Computed values

rVV10 run on NiPS4 (C2/m), 2D slab, thickness of 2 layers finished: magnetization M = 0.16 μB/atom